Simulation summary

DFT-PBEsol gives a (1 0 0)-oriented NiAl$_{5}$ surface [C2/m] (13.3 Å slab) an electron work function of 4.17 eV.

DFT (LDA) gives a (0 1 0)-oriented Mo$_{3}$Al surface [Immm] (4.4 Å slab) (remark: doubtful: it includes the strain energy of another functional's geometry) a surface energy γ of 2.68 J/m^2.